Calculated properties

formula; symmetry; system; method; result
FeRu; P4/nmm; -; AM05; ΔH_f 0.11 eV/atom
HfTaSe2Te2; -; sheet; rVV10; density of states within about 0.2 eV of the Fermi energy 0.468 states/eV per atom
BiSbSeTe2; -; 2D form; rVV10; harmonic average of the effective mass of holes over crystal directions 0.329 m_e
Ag4AsH; R-3m; in the Ag4AsF lattice; PBEsol; density of states within about 0.2 eV of the Fermi energy 0.373 states/eV per atom